First-principles data

Compound	Space group	Case	Method	Remark	Result	expt.
Zn2Au2Ba3As4	P-3m1, no. 164	neutral vacancy on the arsenic sublattice (3-fold site), 33-atom supercell	HSE06	doubtful: the moment doesn't fit the electron count, so bands are partly filled on this k-mesh	calculated energy gap between occupied and unoccupied states 0.000 eV; net spin magnetisation per cell 1.504 μ_B; maximum local spin moment 0.077 μ_B	-
Hf4BaS8	R-3m, no. 166	neutral vacancy on the hafnium sublattice (site 2 of 2), 26-atom supercell	rev-vdW-DF2	-	DOS within ~0.4 eV of EF 0.363 states/eV per atom	-
B1 hafnium monocarbide	-	bismuth-for-hafnium substitution, 1/16 substitution	PBEsol	-	substitutional energy 8.0 eV	-
In3Ag2(100) surface	C2/m, no. 12	t_film = 9.0 Å	r2SCAN	-	surface energy 0.4 J m⁻²	-
beta-calcium nitride	-	bismuth-for-calcium substitution, 1/18 substitution	r2SCAN+D3(BJ)	-	net spin magnetisation per cell 1 μ_B; maximum local spin moment 0.131 μ_B	-
GaIn3Sb4	Amm2, no. 38	-	HSE06	-	harmonic average of the effective mass of holes over crystal directions 0.068 m0	-
Co2CaSiP(100) surface	I4mm, no. 107	t_film = 3.8 Å	LDA	-	calculated bandgap energy 0.0 eV	-
Ga2CuRu	P4/mmm, no. 123	-	SevenNet-l3i5 (machine-learned potential)	doubtful: it relaxed to a cell whose proportions differ from the given one's by over 8%	E_form -0.2 eV/atom	-
Ga3Ni4Mg	R-3m, no. 166	silicon-for-gallium substitution (8-fold site), 1/12 substitution	optPBE-vdW	-	substitutional energy -0.1 eV	-
Ni2La3Ge2(100) surface	Immm, no. 71	t_film = 10.6 Å	LDA	doubtful: it includes the strain energy of another functional's geometry	surface energy 1.2 J m⁻²	-
Be12Au	I4/mmm	-	v2-sregTM	-	DOS within ~0.4 eV of EF 0.238 states/eV per atom	-
niobium subcarbide	P-3m1, no. 164	-	optB86b-vdW	-	DOS within ~0.4 eV of EF 0.540 states/eV per atom	-
strontium copper oxychloride	I4/mmm, no. 139	neutral vacancy on the strontium sublattice, 35-atom supercell	HISS	-	DOS within ~0.4 eV of EF 0.115 states/eV per atom	-
Al2InNi3	P4/mmm, no. 123	-	PET-OMat-S (machine-learned potential)	-	C44 80.07 GPa; Poisson's ratio (Hill) 0.303; longitudinal wave velocity of the polycrystalline aggregate 5.537 km s⁻¹; transverse elastic wave velocity in the polycrystal 2.942 km s⁻¹; θD from elastic constants 414.2 K	-
BaCaO2	Pnma	(010) surface, 5.5 Å film	PBEsol	-	EA 1.1 eV	-
MgCd6ZnSe8	I-4m2	neutral O interstitial, 32-atom cell	LDA	-	calculated maximum gap around the Fermi energy 0.468 eV; calculated energy gap between occupied and unoccupied states 0.468 eV	-
Tl5Te2Br	I4/mcm, no. 140	neutral vacancy on the bromine sublattice, 32-atom supercell	DSH	-	calculated energy gap between occupied and unoccupied states 0.000 eV	-
cesium dibromoiodide(11-20) surface	R-3m, no. 166	t_film = 9.6 Å	r2SCAN+SOC	-	valence band maximum below the vacuum level 5.9 eV	-
Al4Si4Te3Se	Pm, no. 6	-	r2SCAN+rVV10	-	E_form -0.4 eV/atom	-
VNb2Ta3C6	P3m1, no. 156	scandium-for-tantalum substitution (site 2 of 3), 1/12 substitution	r2SCAN	doubtful: the cells may differ in a second way, such as a distortion that only some of them made, so their differences needn't come from the stated change	substitutional energy -1.0 eV	-
MoRu4Al3	I4/mmm	Ir substituting for Ru, 1 in 16	PET-MAD-S 1.6 (machine-learned potential)	-	substitutional energy -0.5 eV	-
Fe3Si4	C2/m	(001) surface, 4.4 Å film	SevenNet-l3i5 (machine-learned potential)	-	surface energy 2.3 J m⁻²	-
NpSn3	P4/mmm	-	rVV10	-	DOS within ~0.4 eV of EF 1.435 states/eV per atom; maximum local spin moment 3.815 μ_B	NpSn3 (AuCu3 type, Pm-3m): ordered moment = 0.29 μB (for Np, from Mössbauer effect, not neutrons)
Ta3NbPt8	Immm	-	HSE06	doubtful: it includes the strain energy of another functional's geometry	alloy formation enthalpy from the I4/mmm parent compounds TaPt2 and NbPt2 -0.229 meV per atom	-